Calculated properties

crystal, system, method, remark, average cation Bader charge in cation layer 7 [e], average cation Bader charge in cation layer 8 [e]
"TiN/Al₀.₆₇Sc₀.₃₃N/TiN stack in short circuit ((0001)-oriented wurtzite film, Ti-terminated (111) electrodes)", "8 cation planes thick, ordered alloy with zigzag chains of the rarer cation, rock-salt TiN strained to fit the film, abrupt single-domain model, with W in place of the metal of the electrode's first plane at its top interface, polarized away from the top interface, planes counted from the interface that the polarization points away from", r2SCAN+rVV10, not checked against measurements; the electrode is strained by up to 5.6%; an electrode reconstructed, 2.22, 1.71